Computed values

* rubidium aluminum oxide Rb3AlO3 (#12): r2SCAN meta-GGA E_b (hydrogenic donor) 122.3 meV, hydrogenic donor radius 7.5 Å, total (electronic + ionic) dielectric constant ε_0 for screening of a point charge 8.7
* GdZrSb (I4/mmm): r2SCAN meta-GGA (remark: the magnetic order is undecided) largest local moment 7.30 μB, magnetization 0.00 T, unsigned degree of spin polarisation at E_F 0.00 %, ferromagnetic stabilization energy relative to the lowest competing magnetic order 0.0 meV per magnetic atom